Simulation summary

## GeIrO4 (Cmmm), (100) surface
r2SCAN results
work function: 6.11 eV

## PdPt3Hg4 (P4/mmm), (100) surface
PBEsol results
work function: 4.63 eV

## NiPt₃Al₆ (P-3m1, trigonal), (0001) face, spin-restricted
r2SCAN results
work function: 4.21 eV

## Ba2FeWO6 (Fm-3m), (111) surface
r2SCAN results
work function: 2.53 eV

## Sc2Zr3CoNi4Sn5 (C2), (20-1) surface
r2SCAN results
work function: 3.96 eV

## hcp Cd, (10-10) face
r²SCAN+rVV10 results
work function: 4.07 eV
experiment: Cd (hexagonal close packed, P63/mmc): work function = 4.22 eV

## CaRh₃Ga₂ (P6/mmm, hexagonal), (11-20) face
r2SCAN results
work function: 3.90 eV

## ZrSb2 (I4/mcm), (112) surface
PBEsol results
work function: 4.32 eV

## ScNiGa₂ (Cmcm, orthorhombic), (1 1 2) face, spin-restricted
r2SCAN results
work function: 4.27 eV

## YThSi2 (P21/m), (102) surface
r2SCAN results
work function: 3.59 eV

## RhIrSb (Pnma, orthorhombic), (2 1 0) face
r2SCAN results
work function: 4.70 eV

## Ir₂GeSb (P2₁/m, monoclinic), (0 1 3) face
r2SCAN results
work function: 4.79 eV

## Ti₂PtAuBN (P-3m1, trigonal), (0001) face
r2SCAN results
work function: 5.03 eV

## ScPt2Al (Fm-3m), (331) surface
r2SCAN results
work function: 4.21 eV

## MgAu₃ (I4/mmm, tetragonal), (1 1 2) face
r2SCAN results
work function: 4.53 eV

## CaZr₂O₄ (Cmcm, orthorhombic), (1 3 0) face
r2SCAN results
work function: 2.55 eV